First-principles data

We ran DFT (LDA) on a bilayer of GaSe-type Ga2SSe (S-Ga-Ga-Se from the bottom) midway between AbbA BccB and AbbA CaaC stacking (sites labeled bottom to top, uppercase for anions and lowercase for cations) (remark: not checked against measurements) and found that its E − E(AbbA BccB) is 15.62 meV per unit cell, its van der Waals gap (distance between facing atomic planes) is 3.193 Å and its potential step (top vacuum minus bottom vacuum) is 420.6 mV. When the point defect $\mathrm{W_{i}}$ in ordered Ga$_{0.25}$Al$_{0.75}$P [P$\bar{4}$3m] (atomically ordered alloy) is calculated with hybrid DFT (HSE06) (remark: a lower state may be missing; a further charge may be stable; a charge may not be stable; this method missed its lab check), the upper limit of the stable charge-state range is 3 e. When a Zr atom (bonded to 4 N, and to N of the surface) of intact adsorbed Zr(NMe2)4 on (2×1)-reconstructed Si(100) surface with one Si–NH$_{2}$ and one Si–H per dimer, all Si–NH$_{2}$ on the same side of the row (coverage 0.85 × 10¹⁴ cm⁻²) is calculated with r2SCAN on r2SCAN+rVV10 geometries, the initial-state Bader charge of Zr (no core hole) is 2.36 e, the Bader charge on core-ionised Zr, counting the hole's positive charge is 2.26 e and the number of electrons gained by the adsorbate on core-hole formation from Bader analysis, which overestimates the charge transfer is 0.13. We ran ωB97M-V/C-PCM//B3LYP-D4 on the Si–Ge oxidation reaction between ClO⁻ and the Si(GeH$_{3}$)$_{3}$–GeH$_{3}$ molecular cluster model of SiGe in aqueous solution (oxidation by a one-step mechanism, 1 mol dm⁻³ etchant, 3 explicit water molecules added) (remark: this method missed its lab check; only the oxidant's O transfer was searched, and its Cl transfer may be much faster; ωB97M-V's barriers for Ge and SiGe are far above those from measured etch rates) and found that its Gibbs free energy barrier at 25 °C (largest rise from the reactants or any preceding minimum) is 67.2 kJ mol⁻¹ and its log10 of the reaction rate per bond in 1/s from the Eyring equation at 25 °C with 1 M etchant is 1.0. We ran DFT (r2SCAN) on an In atom (neighbours O at 2.09, 2.16, 2.21, 2.24 and 2.25 Å; H at 1.97 Å; nearest metal In at 3.19 Å; 1.97 Å from the defect) at an O vacancy with one H 3.7 Å away (charge 0; as H on metal; the missing O was bonded to 2 In and 1 Ga; the metals nearest to the vacant site are In at 2.0 Å, Zn at 2.2 Å, Zn at 2.6 Å, Zn at 2.7 Å and Ga at 2.9 Å) in InGaZnO$_{4}$ quenched into the amorphous state at 270 K ps⁻¹ (remark: a learned potential made the glass; it may ionize in a larger cell) and found that its s contribution to the local spin moment in the PAW sphere is 0.001 electrons, its p-orbital spin population in the atom's PAW sphere is 0.003 electrons and its d-orbital spin population in the atom's PAW sphere is 0.002 electrons. We ran HISS + one-dimensional multiphonon theory with HSE06 coupling on the point defect $\mathrm{Na_{Al}}$ in AlN (spin magnetic moments of 3 and 2 μB in charge states +1 and 0, respectively) (remark: the spin is unsure; from an extrapolated curve; depends on where the coupling is taken; such values missed their lab check badly, and real capture can be far faster) and found that its hole capture cross section by direct multiphonon emission at 300 K for the defect in charge state 0 is 5.3e-16 cm². When Sb-substituted 2H-MoTe$_{2}$ (P63/mmc, 1% of Te replaced, N_Sb = 2.6×10²⁰ cm⁻³) (bulk layered material, ordered neutral dopants, lattice constants fixed at pristine r2SCAN+rVV10 values, SOC neglected) is calculated with LAK on r2SCAN+rVV10 geometries (remark: not checked against measurements), the undoped-host energy of the K conduction-band valley measured from the conduction band minimum is 0.171 eV, the change in the K-point conduction valley energy measured from the band edge due to doping is 0.000 eV, the depth of the K valence valley below the VBM, undoped host is 0.025 eV and the change on doping of the energy by which the K valence valley sits below E$_{V}$ is 0.010 eV. We ran r2SCAN+rVV10 on the reaction Si-O + H2S → Si-SH + H-O of one molecule with one Si-O bond in amorphous SiO$_{2}$ (OH/Si = 1/6, modeled as Si$_{36}$O$_{75}$H$_{6}$) (at one Si–O–Si linkage of 141°, 1.61 Å breaking bond selected for a low-energy final state, target Si bonded to 4 O, leaving O to 2 Si) (remark: the glass is a bond-switching model) and found that its ZPE correction to the energy of the unreacted molecule next to the bond (relative to the free gas and bare glass) is 0.07 eV, its ZPE correction to the TS energy (relative to the gas-phase molecule and the empty glass) is -0.01 eV and its ZPVE contribution to the reaction energy ΔE$_{r}$ (w.r.t. the gas-phase reactant and guest-free glass) is 0.14 eV. We ran harmonic transition-state theory on RPBE//rev-vdW-DF2 on the reaction Rh(EtCp)(cod)* → Rh(cyclo[CH2CH2CHCHCH2CHCHCH])(EtCp)* + H* on Rh(211) (cod: 1,5-cyclooctadiene) (remark: an adsorbate's ring lies on the surface, and has nearly left its metal) and found that its common logarithm of the rate constant of the back reaction in s⁻¹ per site, at 300 °C and unit coverages is 0.9. We ran DFT (r2SCAN) on an In atom (bonded to 6 O and 1 H; to 6 O without the defect; 2.02 Å from the defect) at interstitial H (charge -1; as H on metal; nearest metals Ga at 1.5 Å, In at 2.0 Å, In at 2.8 Å, Ga at 3.1 Å and In at 3.5 Å) in indium gallium oxide (amorphous, 1 In per 1 Ga) (remark: not checked against measurements; a learned potential made the glass; usually not the lowest form at this charge; without the cell's charged background, about 0.2 eV higher per unit of positive charge; with the core hole its sign may differ) and found that its initial-state contribution to the In 1s binding energy shift from the average over In atoms in the defect-free film is -0.19 eV and its ΔE$_{B}$(In 1s, initial state) with respect to the same site in the defect-free cell is 0.23 eV. When the reaction F* + H* → HF(g) (recombinative desorption) at neighbouring atoms of two dimers in one row (Ge-F and Ge-H) on otherwise H-covered Ge(001) with a (2×1) reconstruction (2.56 nm² supercell) is calculated with r2SCAN+rVV10 (remark: this method missed its lab check on barriers), the activation energy is 1.88 eV, the E$_{b}$,rev referenced to the adsorbed products is 0.22 eV and the maximum uphill energy along the full pathway through desorption, from any state to any later one is 2.05 eV. When the aqueous cleavage of the Si-H bond of Si-H on the dimer of a nine-atom cage cut from Si(100) and capped with H (a cluster model of silicon) by F⁻ (explicit solvation by 3 further H2O, 1 mol dm⁻³ etchant, by an associative mechanism) is calculated with LC-ωPBE-D3(BJ)/SMD//B3LYP-D4 (remark: this method missed its lab check), the free energy of the pre-reaction complex with respect to the isolated reactants at 25 °C is 34.7 kJ mol⁻¹, the activation free energy from the separated reactants to the first transition state (Si–F bond formation) at 25 °C is 79.1 kJ mol⁻¹, the relative Gibbs energy of the intermediate adduct (25 °C, separated reactants taken as zero) is 64.9 kJ mol⁻¹ and the free energy of the second transition state (Si–H bond breaking and hydrogen transfer) with respect to the isolated reactants at 25 °C is 147.2 kJ mol⁻¹. We ran LAK on r2SCAN geometries on an O atom (bonded to 2 In and 2 Zn; 3.56 Å from the defect) (the higher in coupling of 2 such) at an O vacancy (charge +2; the missing O was bonded to 1 In and 2 Zn; nearest metals Zn at 2.0 Å, Zn at 2.1 Å, In at 2.2 Å, Zn at 3.4 Å and Zn at 3.6 Å) in indium zinc oxide (amorphous, 1 In per 1 Zn) (remark: such values missed their lab check; a learned potential made the glass; the sign means little, as η is near 1) and found that its ¹⁷O quadrupole coupling constant (C_Q) is 2.45 MHz. When 4H-SiC (P63mc) doped with cadmium to 1.3×10²¹ cm⁻³ (2.78% of the carbon sites) (neutral-dopant supercell, h-site adjacent to 4 Si atoms, cell held at the pristine r2SCAN lattice, point symmetry 3m at the site) is calculated with DFT (r2SCAN) (remark: not checked against measurements; another form is close in energy, and other methods may prefer it), the c-axis lattice strain upon cell relaxation is 1.316 %, the relative linear expansion perpendicular to c expected on cell optimization is 0.701 %, the fractional lattice constant change divided by dopant number density is 6.74 Å^3 and the calculated bandgap variation arising from impurity-induced lattice strain alone is -0.030 eV. When the reaction Si$_{3}$H$_{8}$* + Cl* → SiH$_{3}$SiH$_{2}$SiH$_{2}$* + HCl* on Co/Si-terminated CoSi(100) precovered with 8.5 Cl per nm² (supercell area of 1.17 nm²) is calculated with optB88-vdW//rev-vdW-DF2 (remark: the same calculation in rev-vdW-DF2 missed its lab check on clean surfaces' barriers; the surface itself rearranges; it may split as it lands; the layer rearranges into a higher form than its reference, and a lower one may exist; the barrier may be too high, as the path starts above the reactants' lowest state), the barrier height from the separately adsorbed reactants is 2.25 eV. We ran optB86b-vdW on r2SCAN geometries on Li on Ti's site in RuTi [Pm-3m] (rich limits set by the pure elements or spontaneous vacancies, ignoring other compounds) (remark: not checked against measurements; may not be converged with the cell's size) and found that its Li impurity formation energy in the Ru-rich limit, referenced to bulk Li is -0.15 eV and its Li impurity formation energy in the Ti-rich limit, referenced to bulk Li is 1.38 eV. We ran DFT (r2SCAN) on an O atom (neighbours Ga at 1.99 Å (which has 5 O), Zn at 2.03 Å (4 O), Zn at 2.03 Å (4 O), In at 2.22 Å (5 O); 2.44 Å from the defect) at an O vacancy holding one H (charge +1; as H on metal; the missing O was bonded to 3 In and 1 Zn; nearest metals In at 2.0 Å, In at 2.1 Å, Zn at 2.5 Å, In at 2.6 Å and Zn at 3.2 Å) in amorphous mixed oxide of indium, gallium and zinc in the atomic proportions 2:1:3 (remark: not checked against measurements; a learned potential made the glass; without the cell's charged background, about 0.2 eV higher per unit of positive charge; with the core hole its sign may differ) and found that its initial-state contribution to the O 1s binding energy shift from the average over O atoms in the defect-free film is 0.25 eV and its ΔE$_{B}$(O 1s, initial state) with respect to the same site in the defect-free cell is 0.44 eV. When the band of the rock of CH3 bonded to C (mixed with the skeletal bend at N bonded to two C and Hf; the 7th highest in wavenumber of 7 such; one mode per cell) at the reacting site after the step O-H* + Hf(NEt2)4 → O-Hf(NEt2)3* + HNEt2 on Q³ α-cristobalite SiO$_{2}$(101) surface (4.9 SiOH nm⁻²) (1.6 nm² surface cell) is calculated with r2SCAN+rVV10 (remark: such values missed their lab check in r2SCAN+rVV10; the product may have lower forms; less sure, as it couples to atoms that were held), the harmonic vibrational frequency is 374 cm-1 and the harmonic frequency with H replaced by D is 321 cm-1. When a Ga atom (bonded to 2 O at 1.87 to 2.07 Å and 2 N at 1.96 to 1.97 Å; 2.6 Å from the defect's centre; 0.5 Å into the GaN from the interface at the Ga face (0001) of GaN) at an N vacancy with added 2 F (charge +1; 1.1 Å into the GaN from the interface at the Ga face (0001) of GaN) in a stack of Al2O3 on GaN(0001) is calculated with PBEsol ΔSCF on HSE06 geometries (remark: atoms' shifts narrowly missed their lab check; one small model of the interface; the glass has partly ordered; includes a wider rearrangement of the stack), the Ga 2p CLS vs. the same atom with the defect absent is 0.66 eV, the initial-state part of the defect-induced Ga 2p BE shift (same atom, with vs. without the defect) is 0.56 eV and the final-state relaxation contribution to the Ga 2p BE shift vs. the same atom with no defect is 0.10 eV. We ran r2SCAN+rVV10 on the reaction Ta-N-H* + AlMe3 → Ta-N-AlMe2* + CH4 (next cycle's ligand exchange; following N-H* + TaCl5 → N-TaCl4* + HCl and then N-TaCl4* + NH3 → N-TaCl3(NH2)* + HCl and then N-TaCl3(NH2)* + NH3 → N-TaCl2(NH2)2* + HCl and then N-TaCl2(NH2)2* + NH3 → N-TaCl(NH2)3* + HCl and then N-TaCl(NH2)3* + NH3 → N-Ta(NH2)4* + HCl; the grafted Ta is bonded to one NH of the surface) on β-Si$_{3}$N$_{4}$(0001) (NH$_{2}$: 6.0/nm², NH: 6.0/nm²) (cell area 1.50 nm²) (remark: this method missed its lab check on barriers) and found that its activation barrier from an intermediate is 1.15 eV, its TS energy relative to isolated reactants is -0.60 eV and its reverse activation barrier E$_{a}$,r with respect to the adsorbed products is 1.83 eV. When an isolated [100] nanowire with a diameter of 0.94 nm, made of RhSi [Pnma] (Rh$_{14}$Si$_{14}$ per period, 28 atoms in total) is calculated with DFT (r2SCAN) (remark: partly reconstructed from the ideal cut), the N(E$_{F}$) is 0.419 states/(eV atom). When an O atom (neighbours Ga at 1.85 Å (which has 4 O), Ga at 1.87 Å (4 O), Ga at 1.93 Å (4 O)) in amorphous Ga2O3 (defect-free, quenched sample 6) is calculated with LAK ΔSCF on r2SCAN geometries (remark: not checked against measurements; a learned potential made the glass), the XPS chemical shift ΔE$_{b}$ of the O 1s level relative to its mean in the defect-free film is 0.41 eV. We ran a collision-limit estimate on CCSD(T)//PBE0-D3(BJ) on the gas-phase reaction W(CO)5(NH3) → W(CO)4(NH3) + CO (remark: not checked against measurements) and found that its upper bound on log10(k∞/s⁻¹) at 200 °C is 0.3, its upper bound on log10(k∞/s⁻¹) at 300 °C is 3.4 and its upper bound on log10(k∞/s⁻¹) at 400 °C is 5.6. When the point defect $\mathrm{Nb_{Mg}}$ in MgO (charge +1, spin 1, about D4h symmetry, nucleus: Nb with 6 O at 2.11 to 2.18 Å, part of the defect and with the most spin) is calculated with r2SCAN on HSE06 geometries (remark: transition-metal guests' couplings missed their lab check; the orbital term is left out, and may be large; in a test radical the isotropic part was over 25% off the all-electron value), the axial part (A∥ − A$_{iso}$)/2 of the niobium-93 hyperfine tensor is 44.5 MHz. We ran ωB97M-V//r2SCAN+rVV10 on the reaction Hf* + 4 Cl* + 3 CH3SH(g) → Hf vacancy + HfCl(SCH3)3(g) + 3 HCl(g) at a top Hf atom (originally bonded to 4 O and 3 Cl) on chlorinated monoclinic HfO2(-111), with 9.2 Cl per nm² (1.31 nm² cell) (remark: r2SCAN+rVV10 missed its lab check on which materials etch; includes the strain of a crowded layer; may include a rearrangement of the surface) and found that its net reaction energy per atom removed is 3.90 eV. We ran G0W0@ωB97X-D3(BJ)//ωB97X-D3(BJ) on gaseous HfCp2Cl (name: chlorobis(cyclopentadienyl)hafnium) (remark: not checked against measurements) and found that its ionization energy of occupied level 1, counted from the highest, degenerate levels grouped is 5.8 eV, its ionization energy of occupied level 2, counted from the highest, degenerate levels grouped is 8.7 eV, its ionization energy of occupied level 3, counted from the highest, degenerate levels grouped is 9.2 eV, its ionization energy of occupied level 4, counted from the highest, degenerate levels grouped is 9.5 eV, its ionization energy of occupied level 5, counted from the highest, degenerate levels grouped is 9.6 eV and its ionization energy of occupied level 6, counted from the highest, degenerate levels grouped is 10.8 eV. We ran transition-state theory on RPBE with r2SCAN+rVV10's prefactor on an isolated Ir adatom on Ag(110) (remark: the same calculation in r2SCAN+rVV10 missed its lab check on barriers; the adatom is metastable, as it's lower once it enters or rearranges the surface; functionals disagree on its spin) and found that its adatom hop rate per path along the second-easiest diffusion direction at 25 °C is 7.3e-17 s⁻¹, its adatom hop rate per path along the second-easiest diffusion direction at 100 °C is 4.2e-11 s⁻¹, its adatom hop rate per path along the second-easiest diffusion direction at 250 °C is 0.00016 s⁻¹ and its adatom hop rate per path along the second-easiest diffusion direction at 400 °C is 0.68 s⁻¹. When an O atom (bonded to 2 In and 1 Ga; 3.02 Å from the defect) at an O vacancy (charge +2; the missing O was bonded to 3 In; nearest metals In at 2.3 Å, In at 2.6 Å, Ga at 2.9 Å, In at 3.3 Å and Ga at 3.4 Å) in indium gallium oxide (amorphous, 2 In per 1 Ga) is calculated with HSE06 on r2SCAN geometries (remark: such values missed their lab check; a learned potential made the glass), the ¹⁷O quadrupole coupling constant (C_Q) is 4.62 MHz. When WF$_{6}$/monolayer MoSe$_{2}$, freestanding (molecular adsorption, coverage 0.66 nm⁻²) is calculated with r2SCAN+rVV10 (remark: not checked against measurements), the adsorption energy (negative if bound) is -0.29 eV. We ran LAK on r2SCAN geometries on an O atom (bonded to 1 In and 2 Ga; 3.03 Å from the defect) at an O vacancy holding one H (charge -1; as H on metal; the missing O was bonded to 1 In and 2 Ga; nearest metals Ga at 1.8 Å, In at 2.1 Å, Ga at 2.1 Å, Ga at 3.4 Å and Ga at 3.6 Å) in indium gallium oxide (amorphous, 1 In per 5 Ga) (remark: such values missed their lab check; a learned potential made the glass; metals trap two of the electrons, and in HSE06 such forms are almost never as stable as charge +1) and found that its ¹⁷O quadrupole coupling constant (C_Q) is 4.13 MHz. We ran r2SCAN+rVV10 on tetragonal (P42/nmc) Hf0.75Zr0.25O2 with Sc on 12.5% of the cation sites and compensating vacancies on 3.12% of the O sites (stress-free, one quasi-random Hf21Zr7Sc4O62 cell) (remark: not checked against measurements) and found that its shortest axis of the pseudocubic unit cell is 5.057 Å, its middle pseudocubic lattice parameter is 5.060 Å and its longest pseudocubic lattice parameter is 5.122 Å. When a surface O atom (bonded to H, and to Si of the adsorbate; donating an H bond to O; 0.2 Å above the adsorbate-free surface's top heavy atom) beside reacted SiHMe3 (split into C3H10OSi (with OH from the slab, with no bond to the surface) and H (on Si)) on Si$_{0.5}$Ge$_{0.5}$(100) with Si–OH and Ge–H on every dimer, alternating sides along the dimer row (coverage 0.82 × 10¹⁴ cm⁻²) is calculated with PBEsol ΔSCF on r2SCAN+rVV10 geometries (remark: its lab check passed, but had no case like this; one random arrangement of the alloy; other products may be lower), the O 1s binding energy (referenced to the vacuum level of the adsorbate-free surface, calibrated to one measured line) is 535.91 eV.